Computed values

Q: What does self-consistent phonons (a learned potential corrected by r²SCAN, on DFT's structure as the potential relaxed it when warm) give for monoclinic Sr4PI5 (space group C2/m, monoclinic) (temperature: 300)?
A: The minimum T with no imaginary phonon modes (SCPH + r²SCAN-corrected MLIP) is 0.0 K and the anharmonicity measure σ^A at 300 K without zero-point motion (SCPH, r2SCAN-corrected potential) is 0.25.